{"formula": "SbI3Cl8", "sg": "P-1", "xc": "PBEsol+D3(BJ)", "conduction-band effective mass [m_e]": 1.88}
{"formula": "WS2", "sg": "P-6m2, No. 187", "case": "+1.5% equibiaxial strain in (0001), other strain components zero", "xc": "GFN1-xTB (tight binding)", "remark": "doubtful: it relaxed to a cell whose proportions differ from the given one's by over 8%", "conduction-band effective mass [m_e]": 0.56}